DFT results

a lone Ru adatom on the Ge-alloyed Cu(100) surface, with Ge in 25% of top-layer sites was studied in RPBE (remark: the same calculation in r2SCAN+rVV10 missed its lab check on metal adatoms; the adatom is metastable, as it's lower once it enters or rearranges the surface; functionals disagree on its spin; the added element's arrangement is assumed), where its ΔE$_{ads}$ from the free atom (negative = exothermic) equals -3.369 eV.